First-principles data

At the PET-OMat-S (machine-learned potential) level, monoclinic Ba2Ni2Si3Ge in Pm, monoclinic (remark: doubtful: the reference from which the result counts may be unsound) shows a mixing energy relative to BaNiGe2 and BaNiSi2 in the Cmcm structure of -6.923 meV per atom.